KAgMnBr6 in P312; r²SCAN+U+rVV10 shifted to the HSE06 gap; static refractive index n(0): 2.81; high-frequency dielectric constant ε_∞: 7.88; refractive index n (λ = 589 nm): 1.75; static electronic birefringence: 0.620; birefringence Δn at 589 nm: 0.409; direct absorption onset at α = 1 μm⁻¹: 0.72 eV
monoclinic Bi7Fe3Ti3O21 in Cm; r²SCAN+U shifted to the HSE06 gap; static refractive index n(0): 2.35; high-frequency dielectric constant ε_∞: 5.51; refractive index n (λ = 589 nm): 2.44; static electronic birefringence: 0.060; birefringence Δn at 589 nm: 0.077; ν_d: 20
monoclinic CaMn3O(PO4)3 in P21/m; r²SCAN+U shifted to the HSE06 gap; static refractive index n(0): 1.88; high-frequency dielectric constant ε_∞: 3.52; refractive index n (λ = 589 nm): 1.97; static electronic birefringence: 0.174; birefringence Δn at 589 nm: 0.244; direct absorption onset at α = 1 μm⁻¹: 2.51 eV
orthorhombic In2SiO5 in Pnnm; r²SCAN shifted to the HSE06 gap; static refractive index n(0): 1.72; high-frequency dielectric constant ε_∞: 2.97; refractive index n (λ = 589 nm): 1.75; static electronic birefringence: 0.023; birefringence Δn at 589 nm: 0.023; ν_d: 39
RbLuMgSe3 in Cmcm; r²SCAN+rVV10 shifted to the HSE06 gap; static refractive index n(0): 2.21; high-frequency dielectric constant ε_∞: 4.87; refractive index n (λ = 589 nm): 2.32; static electronic birefringence: 0.098; birefringence Δn at 589 nm: 0.131; ν_d: 15
Ba2PoO in P4/nmm; r²SCAN+rVV10 shifted to the HSE06 gap; static refractive index n(0): 2.31; high-frequency dielectric constant ε_∞: 5.34; refractive index n (λ = 589 nm): 2.49; static electronic birefringence: 0.076; birefringence Δn at 589 nm: 0.137; direct absorption onset at α = 1 μm⁻¹: 2.60 eV
Al4SbAs3 in P-43m; r²SCAN+rVV10 shifted to the HSE06 gap; static refractive index n(0): 2.94; high-frequency dielectric constant ε_∞: 8.64; refractive index n (λ = 589 nm): 3.23; direct absorption onset at α = 1 μm⁻¹: 2.56 eV; calculated energy difference ΔE (absorption onset minus band gap): 1.20 eV; direct absorption onset at α = 10 μm⁻¹: 3.17 eV
Cs2KLiTe2 in Ibam; r²SCAN+rVV10 shifted to the HSE06 gap; static refractive index n(0): 2.05; high-frequency dielectric constant ε_∞: 4.21; refractive index n (λ = 589 nm): 2.18; static electronic birefringence: 0.010; birefringence Δn at 589 nm: 0.016; ν_d: 10
Sr2SnVO6 in P21/c; r²SCAN+U shifted to the HSE06 gap; static refractive index n(0): 2.06; high-frequency dielectric constant ε_∞: 4.25; refractive index n (λ = 589 nm): 2.13; static electronic birefringence: 0.052; birefringence Δn at 589 nm: 0.051; ν_d: 16
triclinic C10H21ClCuN3Si in P-1; r²SCAN+rVV10 shifted to the HSE06 gap; static refractive index n(0): 1.67; high-frequency dielectric constant ε_∞: 2.79; refractive index n (λ = 589 nm): 1.69; static electronic birefringence: 0.092; birefringence Δn at 589 nm: 0.101; ν_d: 43
monoclinic AuO in C2/m; r²SCAN+rVV10 shifted to the HSE06 gap; static refractive index n(0): 3.31; high-frequency dielectric constant ε_∞: 11.0; refractive index n (λ = 589 nm): 2.61; static electronic birefringence: 1.624; birefringence Δn at 589 nm: 1.439; direct absorption onset at α = 1 μm⁻¹: 1.35 eV
Sr2PbCdCl8 in P2/m; r²SCAN shifted to the HSE06 gap+SOC; static refractive index n(0): 1.80; high-frequency dielectric constant ε_∞: 3.23; refractive index n (λ = 589 nm): 1.84; static electronic birefringence: 0.070; birefringence Δn at 589 nm: 0.078; ν_d: 27
KSrB5O9 in P21/c; r²SCAN shifted to the HSE06 gap; static refractive index n(0): 1.57; high-frequency dielectric constant ε_∞: 2.46; refractive index n (λ = 589 nm): 1.58; static electronic birefringence: 0.038; birefringence Δn at 589 nm: 0.039; ν_d: 81
tetragonal Ti2TaO6 in P42nm; r²SCAN+U shifted to the HSE06 gap; static refractive index n(0): 2.37; high-frequency dielectric constant ε_∞: 5.64; refractive index n (λ = 589 nm): 2.58; static electronic birefringence: 0.289; birefringence Δn at 589 nm: 0.647; direct absorption onset at α = 1 μm⁻¹: 1.88 eV
hexagonal Rb3NbF8 in P63mc; r²SCAN shifted to the HSE06 gap; static refractive index n(0): 1.51; high-frequency dielectric constant ε_∞: 2.27; refractive index n (λ = 589 nm): 1.52; static electronic birefringence: 0.008; birefringence Δn at 589 nm: 0.009; ν_d: 69
C3H5NO2SZn in P212121; r²SCAN+rVV10 shifted to the HSE06 gap; static refractive index n(0): 1.81; high-frequency dielectric constant ε_∞: 3.28; refractive index n (λ = 589 nm): 1.84; static electronic birefringence: 0.053; birefringence Δn at 589 nm: 0.056; ν_d: 43
CoPaUS4 in P-1; r²SCAN shifted to the HSE06 gap; static refractive index n(0): 4.74; high-frequency dielectric constant ε_∞: 22.5; refractive index n (λ = 589 nm): 2.87; static electronic birefringence: 1.656; birefringence Δn at 589 nm: 0.779; direct absorption onset at α = 1 μm⁻¹: 0.40 eV
monoclinic AgNb13O33 in C2; r²SCAN shifted to the HSE06 gap; static refractive index n(0): 2.15; high-frequency dielectric constant ε_∞: 4.63; refractive index n (λ = 589 nm): 2.22; static electronic birefringence: 0.072; birefringence Δn at 589 nm: 0.085; ν_d: 22
orthorhombic Cu2CdGeTe2S2 in Fmm2; r²SCAN shifted to the HSE06 gap; static refractive index n(0): 3.15; high-frequency dielectric constant ε_∞: 9.91; refractive index n (λ = 589 nm): 3.59; static electronic birefringence: 0.209; birefringence Δn at 589 nm: 0.747; direct absorption onset at α = 1 μm⁻¹: 0.92 eV
orthorhombic FrCeCdTe3 in Cmcm; r²SCAN+rVV10 shifted to the HSE06 gap; static refractive index n(0): 2.33; high-frequency dielectric constant ε_∞: 5.45; refractive index n (λ = 589 nm): 2.47; static electronic birefringence: 0.109; birefringence Δn at 589 nm: 0.141; direct absorption onset at α = 1 μm⁻¹: 3.33 eV
Rb4In2S5 in P-1; r²SCAN+rVV10 shifted to the HSE06 gap; static refractive index n(0): 1.98; high-frequency dielectric constant ε_∞: 3.91; refractive index n (λ = 589 nm): 2.06; static electronic birefringence: 0.084; birefringence Δn at 589 nm: 0.101; ν_d: 16
triclinic C2H10Ga2Ge4N2O12 in P-1; r²SCAN+rVV10 shifted to the HSE06 gap; static refractive index n(0): 1.67; high-frequency dielectric constant ε_∞: 2.79; refractive index n (λ = 589 nm): 1.69; static electronic birefringence: 0.019; birefringence Δn at 589 nm: 0.020; ν_d: 53
monoclinic KVP2S7 in C2; r²SCAN shifted to the HSE06 gap; static refractive index n(0): 2.18; high-frequency dielectric constant ε_∞: 4.76; refractive index n (λ = 589 nm): 2.28; static electronic birefringence: 0.174; birefringence Δn at 589 nm: 0.231; direct absorption onset at α = 1 μm⁻¹: 2.47 eV
triclinic C4H6N4O7 in P-1; r²SCAN+rVV10 shifted to the HSE06 gap; static refractive index n(0): 1.71; high-frequency dielectric constant ε_∞: 2.93; refractive index n (λ = 589 nm): 1.75; static electronic birefringence: 0.230; birefringence Δn at 589 nm: 0.251; ν_d: 29
triclinic C6H8O4Zn in P-1; r²SCAN+rVV10 shifted to the HSE06 gap; static refractive index n(0): 1.60; high-frequency dielectric constant ε_∞: 2.57; refractive index n (λ = 589 nm): 1.62; static electronic birefringence: 0.122; birefringence Δn at 589 nm: 0.128; ν_d: 61
monoclinic Cu2HgI3Cl in Cm; r²SCAN+rVV10 shifted to the HSE06 gap; static refractive index n(0): 2.40; high-frequency dielectric constant ε_∞: 5.78; refractive index n (λ = 589 nm): 2.67; static electronic birefringence: 0.367; birefringence Δn at 589 nm: 0.638; direct absorption onset at α = 1 μm⁻¹: 1.49 eV
BaTm2CuO5 in Pnma; r²SCAN shifted to the HSE06 gap; static refractive index n(0): 2.00; high-frequency dielectric constant ε_∞: 3.99; refractive index n (λ = 589 nm): 2.04; static electronic birefringence: 0.080; birefringence Δn at 589 nm: 0.103; ν_d: 27
monoclinic Cs3Mn2O4 in P21/c; r²SCAN+U shifted to the HSE06 gap; static refractive index n(0): 1.86; high-frequency dielectric constant ε_∞: 3.45; refractive index n (λ = 589 nm): 1.91; static electronic birefringence: 0.099; birefringence Δn at 589 nm: 0.120; direct absorption onset at α = 1 μm⁻¹: 3.20 eV
monoclinic Ag3Cd2Cl8 in C2/m; r²SCAN+rVV10 shifted to the HSE06 gap; static refractive index n(0): 2.82; high-frequency dielectric constant ε_∞: 7.98; refractive index n (λ = 589 nm): 2.13; static electronic birefringence: 1.744; birefringence Δn at 589 nm: 0.428; direct absorption onset at α = 1 μm⁻¹: 0.69 eV
rhombohedral BaMgBiI in R-3m; r²SCAN shifted to the HSE06 gap+SOC; static refractive index n(0): 2.70; high-frequency dielectric constant ε_∞: 7.27; refractive index n (λ = 589 nm): 3.31; static electronic birefringence: 0.103; birefringence Δn at 589 nm: 0.041; direct absorption onset at α = 1 μm⁻¹: 1.51 eV
rhombohedral Cd2InPaO6 in R3; r²SCAN shifted to the HSE06 gap; static refractive index n(0): 2.05; high-frequency dielectric constant ε_∞: 4.20; refractive index n (λ = 589 nm): 2.10; static electronic birefringence: 0.033; birefringence Δn at 589 nm: 0.036; ν_d: 30
orthorhombic FrGdCdSe3 in Cmcm; r²SCAN+rVV10 shifted to the HSE06 gap; static refractive index n(0): 2.33; high-frequency dielectric constant ε_∞: 5.45; refractive index n (λ = 589 nm): 2.49; static electronic birefringence: 0.117; birefringence Δn at 589 nm: 0.155; ν_d: 11